Calculated properties

Task: estimate the result of a mean-field microkinetic model on rev-vdW-DF2 (worse than guessing on published processes) for W(CH₃)₆ + O₃ + H₂ thermal ALD of W on an W(110) substrate, reactants dosed in the order listed (doses: 10 Pa for 2 s then 100 Pa for 10 s then 100 Pa for 10 s, with 5 s purges) (remark: this model missed its lab check; the model has no sink for the precursor's carbon, so any that stays limits growth; saturation is unsure, as dense layers rebuild the surface; self-limited growth, with solid W17O47 favoured).
Answer: net W growth per cycle (100 °C) 2.2 atoms/nm²